Simulation summary

At the r2SCAN+U level, Li4Ni3Co3Sn2O16 (Cm) shows an electron occupation of the 3d subshell per nickel atom of 8.0, an occupied Ni 3d band center relative to the valence band maximum of -3.76 eV, an electron occupation of the 3d subshell per cobalt atom of 7.1, an occupied Co 3d band center relative to the valence band maximum of -2.76 eV, an electron occupation of the 5s subshell per tin atom of 0.6 and an occupied Sn 5s band center relative to the valence band maximum of -6.88 eV. At the DFT (r2SCAN) level, TaNb₂Sn (P4₂/mmc) shows an electron occupation of the 5d subshell per tantalum atom of 4.0, a band center ε_5d − EF of occupied Ta states of -1.84 eV, an electron occupation of the 4d subshell per niobium atom of 4.3, a band center ε_4d − EF of occupied Nb states of -1.82 eV, an electron occupation of the 5s subshell per tin atom of 1.2 and a band center ε_5s − EF of occupied Sn states of -8.42 eV. According to r2SCAN+rVV10, K3MgBr6 (Cmc21) has an electron occupation of the 3p subshell per potassium atom of 6.0, a band center ε_3p − EF of occupied K states of -12.33 eV, an electron occupation of the 4p subshell per bromine atom of 5.6 and a band center ε_4p − EF of occupied Br states of -1.53 eV. According to DFT (r2SCAN), RaCaOsO₆ (P312) has an electron occupation of the 5d subshell per osmium atom of 4.6, an occupied Os 5d band center relative to the valence band maximum of -5.39 eV, an electron occupation of the 2p subshell per oxygen atom of 4.9 and an occupied O 2p band center relative to the valence band maximum of -1.97 eV. At the DFT (r2SCAN) level, MgFeSn₄ (I4/mcm) shows an electron occupation of the 3d subshell per iron atom of 6.9, a band center ε_3d − EF of occupied Fe states of -2.34 eV, an electron occupation of the 5s subshell per tin atom of 1.6, a band center ε_5s − EF of occupied Sn states of -7.09 eV, an electron occupation of the 5p subshell per tin atom of 2.7 and a band center ε_5p − EF of occupied Sn states of -3.34 eV. According to DFT (r2SCAN), CaPd₂Sb₂ (I4/mmm) has an electron occupation of the 4d subshell per palladium atom of 9.4, a band center ε_4d − EF of occupied Pd states of -3.32 eV, an electron occupation of the 5s subshell per antimony atom of 1.6, a band center ε_5s − EF of occupied Sb states of -10.04 eV, an electron occupation of the 5p subshell per antimony atom of 3.7 and a band center ε_5p − EF of occupied Sb states of -3.65 eV. At the DFT (r2SCAN) level, LaScRhSi2 (I-4m2) shows an electron occupation of the 5d subshell per lanthanum atom of 2.3, a band center ε_5d − EF of occupied La states of -2.28 eV, an electron occupation of the 4f subshell per lanthanum atom of 0.2, a band center ε_4f − EF of occupied La states of -1.64 eV, an electron occupation of the 3d subshell per scandium atom of 1.9 and a band center ε_3d − EF of occupied Sc states of -1.93 eV. At the r2SCAN+rVV10 level, SbTeSe (C2/m) shows an electron occupation of the 5s subshell per antimony atom of 1.8, a band center ε_5s − EF of occupied Sb states of -8.87 eV, an electron occupation of the 5p subshell per antimony atom of 2.7, an electron occupation of the 5s subshell per tellurium atom of 1.9, a band center ε_5s − EF of occupied Te states of -11.10 eV and an electron occupation of the 5p subshell per tellurium atom of 4.1. According to DFT (r2SCAN), YCo6Sn6 (P6/mmm) has an electron occupation of the 4d subshell per yttrium atom of 2.5, a band center ε_4d − EF of occupied Y states of -3.18 eV, an electron occupation of the 3d subshell per cobalt atom of 7.9, a band center ε_3d − EF of occupied Co states of -2.23 eV, an electron occupation of the 5s subshell per tin atom of 1.4 and a band center ε_5s − EF of occupied Sn states of -8.10 eV. At the DFT (r2SCAN) level, shandite Rh₃Sn₂S₂ shows an electron occupation of the 4d subshell per rhodium atom of 8.2, a band center ε_4d − EF of occupied Rh states of -3.13 eV, an electron occupation of the 5s subshell per tin atom of 1.5, a band center ε_5s − EF of occupied Sn states of -7.78 eV, an electron occupation of the 5p subshell per tin atom of 2.3 and a band center ε_5p − EF of occupied Sn states of -4.01 eV. According to DFT (r2SCAN), Au₆InAl (C2/m) has an electron occupation of the 3p subshell per aluminum atom of 2.3 and a band center ε_3p − EF of occupied Al states of -4.59 eV. According to DFT (r2SCAN), RbCdIn₆ (P4/mmm) has an electron occupation of the 5p subshell per indium atom of 2.1 and a band center ε_5p − EF of occupied In states of -2.81 eV. According to r2SCAN+U, Rb₂Co[B₆O₇(OH)₆]₂·4H₂O (P-1) has an electron occupation of the 2p subshell per boron atom of 1.1, an occupied B 2p band center relative to the valence band maximum of -5.90 eV, an electron occupation of the 2p subshell per oxygen atom of 5.0 and an occupied O 2p band center relative to the valence band maximum of -4.01 eV. At the DFT (r2SCAN) level, Pd15AuBi4 (P4/mmm) shows an electron occupation of the 6p subshell per bismuth atom of 2.9 and a band center ε_6p − EF of occupied Bi states of -4.70 eV. According to DFT (r2SCAN), LaRuZn2 (Pnma) has an electron occupation of the 5d subshell per lanthanum atom of 2.6, a band center ε_5d − EF of occupied La states of -2.37 eV, an electron occupation of the 4f subshell per lanthanum atom of 0.2, a band center ε_4f − EF of occupied La states of -1.51 eV, an electron occupation of the 4d subshell per ruthenium atom of 7.8 and a band center ε_4d − EF of occupied Ru states of -1.80 eV. According to DFT (r2SCAN), SrIr₂PdGa₄ (R-3m) has an electron occupation of the 5d subshell per iridium atom of 8.1, a band center ε_5d − EF of occupied Ir states of -2.79 eV, an electron occupation of the 4d subshell per palladium atom of 9.2, a band center ε_4d − EF of occupied Pd states of -3.98 eV, an electron occupation of the 4s subshell per gallium atom of 1.2 and a band center ε_4s − EF of occupied Ga states of -6.87 eV.